We ran MS2 on GaZr4Si (space group I422) and found that its density of states within about 0.2 eV of the Fermi level is 0.749 states/eV per atom.

When Zn2LiRu (space group P4/mmm) is calculated with DFT (PBEsol), the density of states within about 0.2 eV of the Fermi level is 0.422 states/eV per atom, the shear modulus (Hill average) is 57.08 GPa, the Young's modulus (Hill average) is 149.3 GPa, the elastic constant C11 is 241.1 GPa, the elastic constant C12 is 16.73 GPa and the elastic constant C13 is 120.9 GPa.